Computed values

compound  symmetry  system  method  remark  result
Mg3Te2Se  Immm, orthorhombic  -  HSE06  -  calculated min. direct gap 1.114 eV
AlGaNP  P1, triclinic  uniaxially strained by +0.75% along [100]  PET-MAD-S 1.6 (machine-learned potential)  -  strain energy 0.443 meV per atom; tension-positive uniaxial stress 1.223 GPa
TiSi2-type RuAl2  -  (100) biaxial strain, ε = -1%  MACE-MPA-0 (machine-learned potential)  without LO-TO splitting  highest optical phonon frequency at Γ 391 1/cm
Co2AgSn4  R-3m  -  r2SCAN  -  mean atomic volume 19.5 Å^3/atom